DFT results

We ran HSE06 (partly with r2SCAN force constants) + T-matrix and Boltzmann transport on Na on In's site in bixbyite In2O3 (Ia-3) (C2-symmetric In site, charge -2, no free-carrier scattering, 1e20 defects/cm³) (remark: the same calculation in r2SCAN missed its lab check on dopants that give free carriers; the change in the bonds probably reaches beyond the atoms calculated) and found that its ⟨τph-def⁻¹⟩ at 0.5 THz (mass difference only) is 0.0091 ns⁻¹, its ⟨τph-def⁻¹⟩ at 1 THz (mass difference only) is 0.14 ns⁻¹, its ⟨τph-def⁻¹⟩ at 1.5 THz (mass difference only) is 0.64 ns⁻¹, its ⟨τph-def⁻¹⟩ at 2 THz (mass difference only) is 1.9 ns⁻¹, its ⟨τph-def⁻¹⟩ at 3 THz (mass difference only) is 9.3 ns⁻¹ and its ⟨τph-def⁻¹⟩ at 4 THz (mass difference only) is 32 ns⁻¹.
We ran r2SCAN + T-matrix and Boltzmann transport on S on the O site in tetragonal rutile SnO2 (neutral defects at 1e20 cm⁻³) (remark: this method missed its lab check) and found that its ⟨τph-def⁻¹⟩ at 1.5 THz (mass difference only) is 0.014 ns⁻¹, its ⟨τph-def⁻¹⟩ at 2 THz (mass difference only) is 0.043 ns⁻¹, its ⟨τph-def⁻¹⟩ at 3 THz (mass difference only) is 0.23 ns⁻¹, its ⟨τph-def⁻¹⟩ at 4 THz (mass difference only) is 2.1 ns⁻¹, its ⟨τph-def⁻¹⟩ at 6 THz (mass difference only) is 24 ns⁻¹ and its ⟨τph-def⁻¹⟩ at 8 THz (mass difference only) is 10 ns⁻¹.
When Re on the Ga site in wurtzite GaN (P63mc) (q = +2, S = 2/2, without phonon–carrier scattering, n_def = 1×10²⁰ cm⁻³) is calculated with PBEsol (partly with r2SCAN force constants) + T-matrix and Boltzmann transport (remark: the same calculation in r2SCAN missed its lab check on dopants that give free carriers; leaves out scattering by the defect's spin or reorientation; from a small supercell, whose images affect the defect strongly), the ⟨τph-def⁻¹⟩ at 1 THz (mass difference only) is 0.16 ns⁻¹, the ⟨τph-def⁻¹⟩ at 1.5 THz (mass difference only) is 1.0 ns⁻¹, the ⟨τph-def⁻¹⟩ at 2 THz (mass difference only) is 4.6 ns⁻¹, the ⟨τph-def⁻¹⟩ at 3 THz (mass difference only) is 95 ns⁻¹, the ⟨τph-def⁻¹⟩ at 4 THz (mass difference only) is 63 ns⁻¹ and the ⟨τph-def⁻¹⟩ at 6 THz (mass difference only) is 31 ns⁻¹.
We ran PBEsol (partly with r2SCAN force constants) + T-matrix and Boltzmann transport on Be on C's site in C (Fd-3m) (charge +1, 3 unpaired electrons, no free-carrier scattering, 1e20 defects/cm³) (remark: the same calculation in r2SCAN missed its lab check on dopants that give free carriers; leaves out scattering by the defect's spin or reorientation; from a small supercell, whose images affect the defect strongly) and found that its ⟨τph-def⁻¹⟩ at 4 THz (mass difference only) is 0.0028 ns⁻¹, its ⟨τph-def⁻¹⟩ at 6 THz (mass difference only) is 0.014 ns⁻¹, its ⟨τph-def⁻¹⟩ at 8 THz (mass difference only) is 0.047 ns⁻¹, its ⟨τph-def⁻¹⟩ at 12 THz (mass difference only) is 0.28 ns⁻¹, its ⟨τph-def⁻¹⟩ at 16 THz (mass difference only) is 1.3 ns⁻¹ and its ⟨τph-def⁻¹⟩ at 24 THz (mass difference only) is 5.5 ns⁻¹.
We ran PBEsol (partly with r2SCAN force constants) + T-matrix and Boltzmann transport on Mg on the Hf site in m-HfO2 (charge state +1, 1 unpaired electron, free-carrier scattering neglected, defect concentration 1 × 10²⁰ cm⁻³) (remark: the same calculation in r2SCAN missed its lab check on dopants that give free carriers; leaves out scattering by the defect's spin or reorientation; the host's anharmonic force constants fit less well than usual; rough, as a distortion around the defect is nearly unstable) and found that its ⟨τph-def⁻¹⟩ at 1.5 THz (mass difference only) is 0.79 ns⁻¹, its ⟨τph-def⁻¹⟩ at 2 THz (mass difference only) is 2.4 ns⁻¹, its ⟨τph-def⁻¹⟩ at 3 THz (mass difference only) is 13 ns⁻¹, its ⟨τph-def⁻¹⟩ at 4 THz (mass difference only) is 38 ns⁻¹, its ⟨τph-def⁻¹⟩ at 6 THz (mass difference only) is 51 ns⁻¹ and its ⟨τph-def⁻¹⟩ at 8 THz (mass difference only) is 19 ns⁻¹.
When Zr on the B site in cubic BN (charge-neutral paramagnetic centers with 1 unpaired electron, N_def = 1×10^20 cm^-3) is calculated with r2SCAN + T-matrix and Boltzmann transport (remark: this method missed its lab check; leaves out scattering by the defect's spin or reorientation; the force constants are rough), the ⟨τph-def⁻¹⟩ at 3 THz (mass difference only) is 1.3 ns⁻¹, the ⟨τph-def⁻¹⟩ at 4 THz (mass difference only) is 5.6 ns⁻¹, the ⟨τph-def⁻¹⟩ at 6 THz (mass difference only) is 110 ns⁻¹, the ⟨τph-def⁻¹⟩ at 8 THz (mass difference only) is 580 ns⁻¹, the ⟨τph-def⁻¹⟩ at 12 THz (mass difference only) is 81 ns⁻¹ and the ⟨τph-def⁻¹⟩ at 16 THz (mass difference only) is 60 ns⁻¹.
We ran PBEsol (partly with r2SCAN force constants) + T-matrix and Boltzmann transport on vanadium on the Si site in beta-Si3N4 (P63/m) (charge +1, defect conc. 1E20 cm-3, w/o free-carrier scattering) (remark: the same calculation in r2SCAN missed its lab check on dopants that give free carriers; this method makes the pure crystal's conductivity far too high) and found that its ⟨τph-def⁻¹⟩ at 2 THz (mass difference only) is 0.11 ns⁻¹, its ⟨τph-def⁻¹⟩ at 3 THz (mass difference only) is 0.76 ns⁻¹, its ⟨τph-def⁻¹⟩ at 4 THz (mass difference only) is 2.1 ns⁻¹, its ⟨τph-def⁻¹⟩ at 6 THz (mass difference only) is 20 ns⁻¹, its ⟨τph-def⁻¹⟩ at 8 THz (mass difference only) is 29 ns⁻¹ and its ⟨τph-def⁻¹⟩ at 12 THz (mass difference only) is 27 ns⁻¹.
When As on the Ga site in rhombohedral GaInZnO4 (R3m) (modeled as ordered, q = +2 defects at 1E20/cm³, no phonon scattering by electrons or holes) is calculated with HSE06 (partly with r2SCAN force constants) + T-matrix and Boltzmann transport (remark: the same calculation in r2SCAN missed its lab check on dopants that give free carriers; the real, disordered material conducts heat much less well), the ⟨τph-def⁻¹⟩ at 1.5 THz (mass difference only) is 0.0029 ns⁻¹.